BaIn2Te2S2 [Cccm] | r2SCAN | volume: 34.3 A^3/atom